Computed values

crystal	space group	method	formation energy from the elements [eV/atom]
Li3PSe4	P-43m	r2SCAN+rVV10	-0.85
CaCuScTe3	P21/m	r2SCAN+rVV10	-1.25
SrSnSe2	P4/mmm	r2SCAN+rVV10	-1.40
C7H7N3O	P2_1/c	r2SCAN+rVV10	-0.07
MoPt2Ge3	Pmc2_1	r2SCAN meta-GGA	-0.38
Li2HgSI2	Cmc2_1	r2SCAN+rVV10	-0.99
ZnAl4	R-3m	r2SCAN meta-GGA	0.02
Rb3TlBi2Se6	C2/m	r2SCAN+rVV10	-0.84